First-principles data

Formula; Symmetry; System; Method; Remark; Result
(1 1 0) PbGe surface; No. 216; 9.1 Å film; LDA; doubtful; density of states within about 0.2 eV of the Fermi level 0.203 states/eV per atom
(0 0 1) FeTi2S4 surface; No. 12; 10.1 Å film; PBEsol; doubtful; density of states within about 0.2 eV of the Fermi level 0.519 states/eV per atom
2H-TaS2; P63/mmc; sheet, 3 layers; LDA; -; density of states within about 0.2 eV of the Fermi level 0.737 states/eV per atom
(1 1 0) TaRe2 surface; No. 139; 6.7 Å film; PBE; -; density of states within about 0.2 eV of the Fermi level 0.927 states/eV per atom
CuBiOTe; No. 129; -; PBEsol+D3; doubtful; density of states within about 0.2 eV of the Fermi level 0.082 states/eV per atom
(0 0 1) MoCo2B4 surface; No. 71; 18.5 Å film; r2SCAN; -; density of states within about 0.2 eV of the Fermi level 0.318 states/eV per atom
vaesite (NiS2); -; (0 0 1) slab, 8.3 Å film; PBEsol; -; density of states within about 0.2 eV of the Fermi level 0.636 states/eV per atom
(0 1 0) AuCuSn2 surface; No. 58; 3.6 Å film; LDA; -; density of states within about 0.2 eV of the Fermi level 0.520 states/eV per atom
Ni3Al4; No. 12; -; RPBE; -; density of states within about 0.2 eV of the Fermi level 0.510 states/eV per atom
SrSnP; -; thin (100)-oriented layer, about 9 Å thick (on the ordered crystal's own axes), with Ga for the outermost Sn; PBE+D3(BJ); -; density of states within about 0.2 eV of the Fermi level 0.260 states/eV per atom
(0 0 1) rock-salt LaAs surface; No. 225; 9.2 Å film; PBEsol; doubtful; density of states within about 0.2 eV of the Fermi level 0.053 states/eV per atom
(1 1 0) CsCl-type NiAl surface; -; 14.2 Å film; PBEsol; -; density of states within about 0.2 eV of the Fermi level 0.496 states/eV per atom
(0 1 0) MnNiP surface; No. 62; 6.9 Å film; LDA; -; "density of states within about 0.2 eV of the Fermi level 0.756 states/eV per atom; spin polarisation near the Fermi level -22.79 %; largest spin moment on one atom 3.731 μB"
ε-Cu3Sn; Pmmn; (100) surface, 6.4 Å film; LDA; -; density of states within about 0.2 eV of the Fermi level 0.378 states/eV per atom
(0 1 0) ordered W0.5Mo0.5Si2 surface; No. 65; 3.9 Å film; PBEsol; -; density of states within about 0.2 eV of the Fermi level 1.126 states/eV per atom
(0 1 0) Fe5Co surface; No. 65; 4.0 Å film; PBE; -; "density of states within about 0.2 eV of the Fermi level 1.053 states/eV per atom; spin polarisation near the Fermi level -57.17 %; largest spin moment on one atom 2.722 μB"